DFT results

formula; case; theory; remark; core-level Al 2p3/2 binding-energy shift (relative to the substrate's own line) [eV]
Al2O3 (amorphous, 7.2 surface OH per nm²); Al atom (bonded to 2 C and Cl, and to O of the surface) of intact adsorbed AlMe2Cl, adsorbed at a surface density of 0.90 × 10¹⁴ per cm²; HSE06 ΔSCF on r2SCAN+rVV10 geometries; "its lab check passed, but had no case like this; one small patch, and a learned potential made the glass; the surface is metastable, as it has a lower form; a bond of the surface opens"; -0.74